formula  space group  functional  volume [Å³ per atom]
Cd5S3SeTe  R3m, #160  PET-OMat-S (machine-learned potential)  28.8